Computed values

r²SCAN run on tetragonal Au1 Cl1 Fr1 I2 (space group I4/mmm, tetragonal), (100)-oriented surface, thickness t = 16.2 Å finished: electron affinity = 5.0 eV
r²SCAN run on trigonal La1 Li2 Na1 P2 (space group P-3m1, trigonal), (11-20)-oriented surface, thickness t = 8.6 Å finished: electron affinity = 2.4 eV
vdW-DF2 run on rhombohedral Ni1 O6 Y2 Zn1 (space group R-3, rhombohedral), (11-20)-oriented surface, thickness t = 5.4 Å finished: electron affinity = 6.0 eV
N12 run on orthorhombic Cu2 Ge1 S3 (space group Imm2, orthorhombic), (100)-oriented surface, thickness t = 3.7 Å finished: electron affinity = 3.8 eV
HISS run on VN (space group I41md), (110) surface, 6.6 Å film finished: electron affinity = 2.4 eV
GGA-PBEsol run on monoclinic O5 Sc2 Sr2 (space group C2/m, monoclinic), (010)-oriented surface, thickness t = 6.2 Å finished: electron affinity = 1.3 eV
r²SCAN run on Be2Pr2GeO7 (space group P-421m), (100) surface, 3.8 Å film (remark: not the ground state) finished: electron affinity = 2.8 eV
HSE06+D3 run on rhombohedral H1 Nb1 S2 (space group R3m, rhombohedral), ultrathin sheet, 2L finished: electron affinity = 4.0 eV